compound; symmetry; case; functional; remark; ∫(ρ↑ − ρ↓) dV over the atom's Voronoi cell [electrons]
diamond cubic Si; -; Pt_i, charge +1, spin 1/2, about C2h symmetry, nucleus: Si with 4 Si at 2.32 to 2.37 Å, 3.91 Å from the atom with the most spin, mean of 4 alike; PBEsol on HSE06 geometries; probably depends on the cell's size; 0.012
alpha-quartz SiO2; P3221; B on Si's site next to B on Si's site, charge -1, spin 1/2, about C1 symmetry, nucleus: Si with 4 O at 1.59 to 1.63 Å, 3.42 Å from the atom with the most spin; DD-PBE0 on HSE06 geometries; -; 0.000
4H-SiC; -; nearest-neighbor F_C–B_C pair, 4H polytype, charge +1, spin 1/2, on the quasi-cubic site of C and the quasi-cubic site of C, about C1 symmetry, nucleus: Si with 2 C at 1.83 to 1.84 Å and 1 B at 1.87 Å, 3.42 Å from the atom with the most spin; r2SCAN on HSE06 geometries; this charge is never the stable one; 0.153
β-Si3N4; P63/m; nearest-neighbor O_i–P_Si pair, charge 0, spin 1/2, about Cs symmetry, nucleus: P with 1 O at 1.49 Å and 3 N at 1.66 to 1.69 Å, part of the defect, 3.0 Å from the atom with the most spin; r2SCAN on HSE06 geometries; -; -0.001
baddeleyite-type HfO2; -; Cu_Hf, charge 0, spin 1/2, about C1 symmetry, nucleus: Cu with 4 O at 1.81 to 1.89 Å, part of the defect, 3.06 Å from the atom with the most spin; PBEsol on HSE06 geometries; a lower, rearranged state exists; 0.004